DFT results

compound, space group, theory, remark, net magnetic moment [μB per atom]
NaBaMn2O6, P63/mmc, r2SCAN+U, -, 0.0
LaNi4Pd, Cmmm, GGA-PBE, -, 0.2
Ca3Ac2Sn3, P63/mcm, r2SCAN+rVV10, -, 0.0
Rb2BaCr2O8, R-3m, r2SCAN+rVV10, -, 0.0
La3Tm3AuBi2, P-62m, r²SCAN, 4f moments left out; the magnetic order is undecided, 0.0
RbTlTe2, I-4m2, r²SCAN, -, 0.0
Li4Cu2Se3, I4/mmm, r2SCANh, -, 0.0
NaCuBe2O4, C2/m, r2SCAN+rVV10, -, 0.0
Th3PaO8, I4/mmm, r²SCAN, the magnetic order is undecided, 0.1
Li2B2Se5, C2/c, r²SCAN, -, 0.0
LiTiReO6, P312, r²SCAN, -, 0.0
TaCrFe4Ge2, R-3m, GGA-PBE, -, 0.4
Li4TiO4, Cmcm, GGA-PBE, -, 0.0
KCuThSe3, Cmcm, r²SCAN, -, 0.0
double perovskite BaYCo2O5, Pmma, r²SCAN, -, 0.0
Ba2IrH2, I4/mmm, r2SCAN+D3, -, 0.0
ThIr2Si2, I4/mmm, r²SCAN, -, 0.0
Mg3Ag, Pm-3m, r²SCAN, -, 0.0
double perovskite Ba2YbTaO6, -, r²SCAN, -, 0.1
PbHfO3 (lead hafnate), Imma, HSE, -, 0.0
Ba2SbTe, C2/m, r²SCAN, -, 0.0
CsAlTiO4, C2/m, r2SCAN+rVV10, -, 0.0
CaHfO3, R32, r²SCAN, -, 0.0
Fe2TiGa, Fm-3m, GGA-PBE, -, 0.2
CoWN2, P6_3mc, r²SCAN, -, 0.0
Li2HfMoO4, I-4m2, r²SCAN, -, 0.2
Hf6CoIn, P4/mmm, r²SCAN, -, 0.1
Mn4Pd9O26, Pnnm, r2SCAN+U, -, 0.0
NaLi5(CO3)3, P31, HSE, -, 0.0
NaCl-type zirconium monosulfide, -, GGA-PBE, -, 0.0
KNiCrF6, P4mm, r2SCAN+U, -, 0.0
Ca2TiTcO6, P2_1/c, HSE, -, 0.0